DFT results

When the (100) tetragonal ordered Cd0.2Zn0.8Te surface (#82) (4.9 Å slab) is calculated with DFT (r2SCAN), the surface energy is 0.46 J m-2.